crystal & case & method & remark & shortest nonbonded distance from adsorbate Ge to surface O [Å] & largest change in Ge-H bond length on adsorption [Å] \\
\hline
GeH$_4$ on the Si$_{0.5}$Ge$_{0.5}$(100) surface bearing OH on Si and H on Ge of every dimer in the alternate-side configuration & undissociated, 0.82 molecules/nm² & r2SCAN+rVV10 & one random arrangement of the alloy & 3.03 & 0.019 \\